First-principles data

Q: What does optB88-vdW give for hafnium-site bismuth (BiHf) in SnHfS₄ (space group #164) (on 1 of 4 sublattice sites) (remark: doubtful: it includes the strain energy of another functional's geometry)?
A: The substitutional energy is 5.12 eV.

Q: What does PET-OMat-S (machine-learned potential) give for PbSiGe₁₀ (space group #1)?
A: The G_Hill is 31.73 GPa, the Hill Young's modulus EH is 77.48 GPa, the maximum zone-centre phonon frequency ω_max of the modelled cell is 333.6 cm-1 and the enthalpy of mixing ΔH_mix from the P21 end members PbGe₅ and SiGe₅ is 15.22 meV per atom.